At the DD-PBE0 on HSE06 geometries level, a vacancy–Ga defect pair (VZn–GaZn) in ZnO (charge +1, spin 1, about Cs symmetry, nucleus: Zn with 4 O at 1.94 to 2.00 Å, 2.0 Å from the atom with the most spin, mean of 2 alike, the lower in isotropic coupling's size of 2 such) (remark: the isotropic part lacks core polarization) shows an isotropic ⁶⁷Zn hyperfine coupling a of -9.28 MHz and an axial ⁶⁷Zn hyperfine coupling b (A∥ = a + 2b) of -0.90 MHz.